MACE-MPA-0 (machine-learned potential) run on HfZr5TiN7 (space group Cm), Cl substituting for N (site 2 of 7), 1 in 21 finished: substitution energy = 2.89 eV
HSE06 run on LaBiTe (space group P4/nmm), I substituting for Te, 1 in 8 (remark: doubtful: it includes the strain energy of another functional's geometry) finished: substitution energy = -0.20 eV